Calculated properties

With MACE-MPA-0 (machine-learned potential), we obtain for Li2TaNbO6 in P4/m a C44 of 65.66 GPa.

With GGA-PBE, we obtain for orthorhombic TiZrSr2O6 in Pmm2 a calculated bandgap energy of 2.5 eV.